First-principles data

Crystal	Symmetry	Method	Result
ordered In0.5Al0.5F3	C2/m	r2SCAN+rVV10	hole mass (along b) 3.0 m_e; hole mass (at 14° from the normal to the ab plane) 5.5 m_e; hole mass (at 14° from a) 12 m_e
CaAgPdF6	C2/c	r2SCAN	hole mass (at 27° from a) 1.4 m_e; hole mass (at 5° from [101]) 2.6 m_e; hole mass (along b) 46 m_e
C10H18N2O8Zn	P2_1/c	r2SCAN+rVV10	hole mass (along c) 1.4 m_e; hole mass (along b) 2.0 m_e
BaMgSi	Pnma	r2SCAN	hole mass (along c) 0.31 m_e; hole mass (along b) 0.41 m_e; hole mass (along a) 0.46 m_e
CmPO4	P21/c	r2SCAN	hole mass (at 11° from the normal to the bc plane) 6.4 m_e; hole mass (along b) 16 m_e; hole mass (at 11° from c) 17 m_e
MgMn3Cl8	R-3m	r2SCAN+U+rVV10	hole mass (in the ab plane) 2.7 m_e
Na3LiTeO5	P-1	r2SCAN	hole mass (at 13° from the normal to the ac plane) 6.7 m_e; hole mass (at 9° from c) 8.2 m_e; hole mass (at 23° from the normal to the bc plane) 23 m_e
Rb3As2Br9	P-3m1	r2SCAN+rVV10	hole mass (in the ab plane) 2.4 m_e; hole mass (along c) 0.49 m_e
AgVO3·H2O	Pnma	r2SCAN+rVV10	hole mass (along b) 11 m_e; hole mass (along a) 15 m_e; hole mass (along c) 25 m_e
Ca3Th2PuN6	C2/m	r2SCAN	hole mass (at 2° from a) 1.4 m_e; hole mass (along b) 2.7 m_e; hole mass (at 2° from the normal to the ab plane) 4.2 m_e
ordered Ba0.25Sr0.75O	Cmmm	r2SCAN	hole mass (along c) 1.1 m_e; hole mass (along a) 1.3 m_e; hole mass (along b) 5.9 m_e
Li3PbF7	Cm	r2SCAN	hole mass (at 10° from the normal to the ab plane) 2.0 m_e; hole mass (along b) 4.9 m_e; hole mass (at 10° from a) 44 m_e
Na2Pb3ZrS6	C2/m	r2SCAN	hole mass (at 3° from [101]) 0.23 m_e; hole mass (along b) 0.55 m_e; hole mass (at 3° from [10−1]) 0.56 m_e
CoW2Cl10	Cc	r2SCAN+U+rVV10	hole mass (at 3° from the normal to the bc plane) 3.1 m_e; hole mass (at 3° from c) 16 m_e
Dy2GeAt2	R-3m	r2SCAN+rVV10	hole mass (in the ab plane) 0.48 m_e; hole mass (along c) 4.2 m_e
stillwellite-type calcium borophosphate	-	r2SCAN	hole mass (in the ab plane) 12 m_e; hole mass (along c) 0.55 m_e